Simulation summary

[DFT-r2SCAN] LaRh4B4 (#86): interband contribution to ε_2 at 3 eV = 15, interband contribution to ε_2 at 5 eV = 8.5
[DFT-r2SCAN] ZrNb2Mn9 (R-3m): minimum Mn–Mn interatomic distance = 2.45 Å, minimum Nb–Mn interatomic distance = 2.87 Å, minimum Zr–Mn interatomic distance = 2.92 Å